CdPbO2, sheet, -1% biaxial strain in its plane
functional: DFT (PBEsol)
directional harmonic mean hole mass ⟨1/m<sub>h</sub>*⟩⁻¹: 0.597 m_0
strain-induced change in total energy: 1.861 meV atom⁻¹
average in-plane stress (tensile positive): -0.622 N/m

BiFeMoP (space group Pm), on the lattice of FeMoPSb
functional: revPBE
net magnetic moment μ: 0.09 μB per atom